We ran RPBE//r²SCAN+rVV10 on initially bare Au(100), after adsorbing 17.8 F per nm² (1.34 nm² cell) (remark: a rebuilt layer, which a real surface needn't reach; r2SCAN+rVV10 missed its lab check on level shifts) and found that its electronic work function is 7.58 eV and its ΔΦ relative to the unmodified surface is 2.73 eV.
We ran PBEsol on rescaled r²SCAN geometries on a freestanding nanowire (growth direction [0001], diameter 0.65 nm) of Re [No. 194] (10 atoms/cell) (remark: this method missed its lab check on elements' work functions) and found that its workfunction ϕ is 4.37 eV.
When a freestanding 0.21 nm (110) film of PtAl₂ [No. 225] (1-atom-thick layer) is calculated with DFT (r2SCAN) (remark: this method missed its lab check on elements' work functions), the workfunction ϕ is 4.46 eV.
We ran PBEsol on rescaled r²SCAN geometries on a free-standing 0.66 nm thick (101) film of Pt2Si [I4/mmm] (6 atomic layers, both faces Pt-terminated and cut 0.82 Å above the next Si layer) (remark: this method missed its lab check on elements' work functions) and found that its workfunction ϕ is 5.00 eV.
We ran DFT (r2SCAN) on a free-standing 1.76 nm thick (110) film of Os2Al3 [I4/mmm] (8 atomic layers) (remark: this method missed its lab check on elements' work functions) and found that its workfunction ϕ is 4.87 eV.
We ran RPBE//r²SCAN+rVV10 on Ir(111), with a quarter layer of O in fcc hollows (2×2), after adsorbing 3.9 F per nm² (1.02 nm² cell) (remark: r2SCAN+rVV10 missed its lab check on level shifts) and found that its electronic work function is 6.75 eV and its ΔΦ relative to the unmodified surface is 1.31 eV.
We ran DFT (r2SCAN) on a free-standing 1.17 nm thick (111) film of HfN [Fm-3m] (9 atomic layers, both faces Hf-terminated) (remark: this method missed its lab check on elements' work functions; magnetic here, unlike the bulk, perhaps spuriously) and found that its workfunction ϕ is 4.47 eV.
When an adlayer of acac on Al/Ru-terminated RuAl(110) (1.77 nm² cell, acac: acetylacetonate) is calculated with rev-vdW-DF2, the work function Φ at 2.3 nm⁻² is 3.83 eV, the Bader net charge per adsorbed species (mean) at 2.3/nm² is -1.73 e, the work function Φ at 2.8 nm⁻² is 3.69 eV, the Bader net charge per adsorbed species (mean) at 2.8/nm² is -1.66 e, the work function Φ at 3.4 nm⁻² is 4.16 eV and the Bader net charge per adsorbed species (mean) at 3.4/nm² is -1.51 e.
When a freestanding 1.43 nm (110) film of ScAl [No. 221] (6-atomic-layer-thick film) is calculated with DFT (r2SCAN) (remark: this method missed its lab check on elements' work functions), the workfunction ϕ is 3.59 eV.
We ran rev-vdW-DF2 on an acetylacetonate (acac) adlayer on Rh(100) (1.16 nm² cell, acac: acetylacetonate) and found that its work function Φ at 3.4 nm⁻² is 3.39 eV, its Bader net charge per adsorbed species (mean) at 3.4/nm² is -0.78 e, its work function Φ at 4.3 nm⁻² is 4.34 eV and its Bader net charge per adsorbed species (mean) at 4.3/nm² is -0.52 e.
When initially bare Nb(110), after adsorbing 6.5 F per nm² (0.92 nm² cell) is calculated with RPBE//r²SCAN+rVV10 (remark: r2SCAN+rVV10 missed its lab check on level shifts), the electronic work function is 4.25 eV and the ΔΦ relative to the unmodified surface is -0.14 eV.
When a free-standing 2.98 nm thick (100) film of ZrN [Fm-3m] (13 atomic layers) is calculated with PBEsol on rescaled r²SCAN geometries (remark: this method missed its lab check on elements' work functions), the workfunction ϕ is 2.36 eV.